Simulation summary

[r²SCAN] LaRuZn2 (#62): formation energy per atom = -0.37 eV per atom
[r2SCAN+U] TlCrMo2O8 (#62): formation energy per atom = -1.95 eV per atom
[r2SCAN+rVV10] HfS3 (#63): formation energy per atom = -1.39 eV per atom
[r²SCAN] ordered V3W0.5Mo1.5 (#11): formation energy per atom = -0.10 eV per atom